Formula, Space group, Case, Functional, Remark, γ_surf [J m-2]
CaGaC3, Pmmm, (021) surface, r2SCAN, perhaps lowered by a distortion, 0.80
Al3Si2(100) slab, Pmma, -, PBEsol, -, 1.13
δ3-molybdenum mononitride(10-11) slab, -, -, r2SCAN, -, 2.33
ScAs, P-6m2, (20-21) surface, r2SCAN, -, 1.03
AgCd4P11(331) slab, F-43m, -, r2SCAN, may be polar, 0.36
CsPrS2(10-14) slab, R-3m, -, r²SCAN+rVV10, -, 0.46
Ba4PtP2(321) slab, I-42d, -, r²SCAN+rVV10, -, 0.71
CaPdO3, Cmcm, (001) surface, r²SCAN+rVV10, -, 1.86
LiCa2Pd3, R-3m, (11-23) surface, r2SCAN, -, 0.98
KIrSe2(0001) slab, R-3m, -, r²SCAN+rVV10, may be polar, 1.12
Rb4Zn9Sb14(210) slab, P23, -, r2SCAN, -, 0.34
Tl3AsTe3(211) slab, P213, -, r²SCAN+rVV10, -, 0.35